Calculated properties

Calculations on CdEuSi (P6<sub>3</sub>/mmc) with r2SCAN meta-GGA yield a formation energy of -0.46 eV/atom.
Calculations on rhombohedral lead phosphate (R-3m) with DFT (PBE) yield a formation energy of -1.85 eV/atom. Experiment gives Pb3(PO4)2 (hexagonal) a formation enthalpy of -2595.3 kJ/mol (298 K).